DFT results

## orthorhombic TiTaB [Cmcm]
r²SCAN results
density: 10.11 g/cm^3
formation energy ΔEcp relative to the most competing phases: 73 meV/atom
cohesive energy per atom: 6.82 eV per atom
density of states at the Fermi level: 0.91 per eV per atom

## rhombohedral Na2Li2Cu4S5 [R-3m]
r2SCAN+rVV10 results
density: 3.75 g/cm^3
formation energy ΔEcp relative to the most competing phases: 10 meV/atom
cohesive energy per atom: 3.71 eV per atom
density of states at the Fermi level: 0.48 per eV per atom

## cubic MgRh4Al3 [Im-3m]
r²SCAN results
density: 7.95 g/cm^3
formation energy ΔEcp relative to the most competing phases: 0 meV/atom
density of states at the Fermi level: 0.18 per eV per atom

## monoclinic CdZn3Ti2O8 [C2]
r²SCAN results
density: 5.47 g/cm^3
formation energy ΔEcp relative to the most competing phases: 80 meV/atom
cohesive energy per atom: 4.93 eV per atom

## tetragonal LiAcSb2Se [P4/nmm]
r2SCAN+rVV10 results
density: 6.94 g/cm^3
cohesive energy per atom: 3.99 eV per atom
density of states at the Fermi level: 0.315 per eV per atom

## trigonal TlAu3S2 [P-3m1]
r2SCAN+rVV10 results
density: 9.66 g/cm^3
formation energy ΔEcp relative to the most competing phases: 88 meV/atom
cohesive energy per atom: 3.45 eV per atom

## orthorhombic NbP3 [Pnma]
GGA-PBEsol results
density: 4.52 g/cm^3
density of states at the Fermi level: 0.46 per eV per atom

## tetragonal BaCu2Ge2 [I4/mmm]
GGA-PBEsol results
density: 7.01 g/cm^3
density of states at the Fermi level: 0.39 per eV per atom

## hexagonal HgTaS2 [P63/mmc]
rev-vdW-DF2 results
density: 8.50 g/cm^3
density of states at the Fermi level: 0.62 per eV per atom

## tetragonal LiSc2Pb [I4/mmm]
r²SCAN results
density: 5.74 g/cm^3
cohesive energy per atom: 3.44 eV per atom
density of states at the Fermi level: 0.412 per eV per atom

## hexagonal Lu3As2Te [P63/mmc]
r2SCAN+rVV10 results
density: 9.26 g/cm^3
formation energy ΔEcp relative to the most competing phases: -20 meV/atom
cohesive energy per atom: 5.40 eV per atom
density of states at the Fermi level: 0.22 per eV per atom

## CaCuGe [P63/mmc]
r²SCAN results
density: 4.75 g/cm^3
formation energy ΔEcp relative to the most competing phases: 28 meV/atom
cohesive energy per atom: 3.77 eV per atom
density of states at the Fermi level: 0.49 per eV per atom

## tetragonal CsCuBr4 [I4/mcm]
r2SCAN+rVV10 results
density: 3.90 g/cm^3
formation energy ΔEcp relative to the most competing phases: 137 meV/atom
cohesive energy per atom: 2.60 eV per atom

## rhombohedral RbCuCd4As2 [R-3m]
GGA-PBE results
density: 5.78 g/cm^3
formation energy ΔEcp relative to the most competing phases: 42 meV/atom
cohesive energy per atom: 1.82 eV per atom
density of states at the Fermi level: 0.12 per eV per atom

## LiCr2SbO6 [R3]
r2SCAN+U results
density: 5.31 g/cm^3

## hexagonal ScRh6P4 [P-6m2]
GGA-PBE results
density: 8.44 g/cm^3
formation energy ΔEcp relative to the most competing phases: 27 meV/atom
cohesive energy per atom: 5.64 eV per atom
density of states at the Fermi level: 0.45 per eV per atom

## Na2Au [I4/mmm]
r2SCAN+rVV10 results
density: 5.89 g/cm^3
formation energy ΔEcp relative to the most competing phases: 66 meV/atom
cohesive energy per atom: 2.19 eV per atom
density of states at the Fermi level: 0.28 per eV per atom

## triclinic NO2ClF2 [P-1]
r2SCAN+D4 results
density: 2.04 g/cm^3

## rhombohedral K2Pb(CO3)2 [R-3m]
r²SCAN results
density: 4.05 g/cm^3
formation energy ΔEcp relative to the most competing phases: 18 meV/atom
cohesive energy per atom: 5.06 eV per atom

## orthorhombic Hg2Zn2(SO4)3 [Cmcm]
r2SCAN+rVV10 results
density: 5.45 g/cm^3
formation energy ΔEcp relative to the most competing phases: 13 meV/atom
cohesive energy per atom: 3.95 eV per atom

## rhombohedral BaBeSiO4 [R3]
r²SCAN results
density: 4.14 g/cm^3
cohesive energy per atom: 6.31 eV per atom

## monoclinic LaP3O9 [C2/c]
r²SCAN results
density: 3.43 g/cm^3
formation energy ΔEcp relative to the most competing phases: -7 meV/atom
cohesive energy per atom: 5.78 eV per atom
expt.: LaP3O9 (amorphous): density 3.26 g/cm³ (melt-quenched glass)

## hexagonal LiTaB4 [P6/mmm]
r²SCAN results
density: 6.94 g/cm^3
formation energy ΔEcp relative to the most competing phases: 26 meV/atom
cohesive energy per atom: 6.22 eV per atom
density of states at the Fermi level: 0.10 per eV per atom

## tetragonal Na2LiCoF6 [I4/m]
r2SCAN+U results
density: 3.57 g/cm^3
formation energy ΔEcp relative to the most competing phases: 13 meV/atom

## WTeO5 [P21]
r2SCAN+rVV10 results
density: 6.35 g/cm^3
formation energy ΔEcp relative to the most competing phases: 24 meV/atom
cohesive energy per atom: 5.38 eV per atom

## rhombohedral Cs2AgSbI6 [R-3]
r2SCAN+rVV10 results
density: 4.96 g/cm^3
formation energy ΔEcp relative to the most competing phases: 13 meV/atom
cohesive energy per atom: 2.57 eV per atom

## trigonal KNa3(SO4)2 [P-3]
r²SCAN results
density: 2.75 g/cm^3
formation energy ΔEcp relative to the most competing phases: 4 meV/atom
cohesive energy per atom: 4.32 eV per atom

## tetragonal Nb3PdAu [I4mm]
r²SCAN results
density: 11.23 g/cm^3
formation energy ΔEcp relative to the most competing phases: -6 meV/atom
cohesive energy per atom: 5.61 eV per atom
density of states at the Fermi level: 0.52 per eV per atom

## monoclinic ThTe3 [P21/m]
r2SCAN+rVV10 results
density: 7.15 g/cm^3
formation energy ΔEcp relative to the most competing phases: -24 meV/atom
cohesive energy per atom: 4.63 eV per atom
expt.: density 7.4 g/cm³ (monoclinic, pycnometric)

## kesterite-type Cu2ZnSnSe4
r²SCAN results
density: 5.63 g/cm^3
formation energy ΔEcp relative to the most competing phases: 4 meV/atom
cohesive energy per atom: 3.30 eV per atom
expt.: density 5.67 g/cm³

## Ca(OH)2-II
r2SCAN+rVV10 results
density: 2.65 g/cm^3
formation energy ΔEcp relative to the most competing phases: 12 meV/atom
cohesive energy per atom: 4.56 eV per atom
expt.: Ca(OH)2 (P-3m1): cohesive energy 2097.9 kJ/mol (298 K, standard enthalpy of atomisation); Ca(OH)2 (portlandite, P-3m1): density 2.23 g/cm³

## rhombohedral PbHfS3 [R3c]
r2SCAN+rVV10 results
density: 6.78 g/cm^3
formation energy ΔEcp relative to the most competing phases: 69 meV/atom
cohesive energy per atom: 5.10 eV per atom
expt.: PbHfS3 (orthorhombic, Pnma): density 6.84 g/cm³ (X-ray density)